Simulation summary

Crystal & Functional & Electronic part of the relative permittivity (ε$_{el}$) & Refraction index & Birefringence & Below-gap reflectance & Electronic polarizability α$_{e}$ [Å³ per formula unit] \\
\hline
PbFCl-type HoSF & HSE06 & 5.14 & 2.27 & 0.279 & 0.151 & 6.57 \\